At the DFT-r2SCAN level, monoclinic CsAlSbBr₇ (space group #8) shows a density of 3.64 g/cc, an energy relative to competing phases of 18 meV per atom and an E_coh of 2.86 eV/atom.

At the DFT-PBEsol level, Sr2Y5As4 (space group P-3m1) shows a density of 4.61 g/cc and a DOS(E_F) of 0.69 per eV per atom.

According to DFT-r2SCAN, monoclinic Re₃BeAlSi₄ (space group #5) has a density of 10.29 g/cc and an E_coh of 5.81 eV/atom.

According to DFT-r2SCAN, monoclinic Ba₂Ca₂Ni₃C₅ (space group #12) has a density of 4.55 g/cc, an energy relative to competing phases of 9 meV per atom, an E_coh of 5.23 eV/atom and a DOS(E_F) of 0.16 per eV per atom.

When SrBr2 (P4/n) is measured, the density is 4.22 g/cm³ (288 to 298 K) and the cohesive energy is 3.83 eV per atom (heats of formation). At the r2SCAN+rVV10 level, beta-SrBr₂ (space group #225) shows a density of 4.14 g/cc, an energy relative to competing phases of 19 meV per atom and an E_coh of 4.04 eV/atom.

According to r2SCAN+rVV10, RbAuBr3 (space group C2/m) has a density of 5.33 g/cc, an energy relative to competing phases of -6 meV per atom and an E_coh of 2.78 eV/atom.

According to DFT-r2SCAN, cubic KTlSe (space group #198) has a density of 4.95 g/cc and an E_coh of 2.66 eV/atom.

According to DFT-r2SCAN, Ba2Cd (space group I4/mmm) has a density of 4.52 g/cc, an energy relative to competing phases of -12 meV per atom, an E_coh of 1.98 eV/atom and a DOS(E_F) of 1.05 per eV per atom.